r2SCAN meta-GGA gives Re(Mn) (site 1 of 2) in Ti4Mn3Rh (space group Pmmm, No. 47) (1 in 12) (remark: doubtful) a lattice parameter a of 3.030 Å, a unit-cell parameter b of 4.312 Å, a length of lattice vector c of 8.513 Å, an average distance from the impurity site to the 8 nearest atoms of 2.619 Å and an atomic volume change ΔΩ/Ω0 of 1.420 %. r2SCAN meta-GGA predicts that neutral Ag(i) in LiCa2AgCl6 (space group R3, No. 146) (30-atom cell) (remark: doubtful: the cell isn't fully relaxed) has a total spin moment per cell of 0.894 μ_B and a maximum atom-resolved spin moment of 0.218 μ_B.